Calculated properties

r2SCAN ΔSCF on r2SCAN+rVV10 geometries run on F-terminated monoclinic HfO2(001) (7.6 bridging F/nm²), surface Hf atom (bonded to 5 O and 2 F, and to O of the adsorbate; 1.4 Å below the adsorbate-free surface's top heavy atom) beside adsorbed atomic O, coverage = 0.95/nm2 (remark: its lab check passed, but had no case like this; one of several forms of this termination; the surface is metastable, as it has a lower form; its calibration, in a metal, may not carry over; less sure for a transition metal in a compound) finished: Hf 4f7/2 core-level binding energy (CLBE, from the surface's pre-adsorption vacuum level, aligned to one measured peak) = 23.02 eV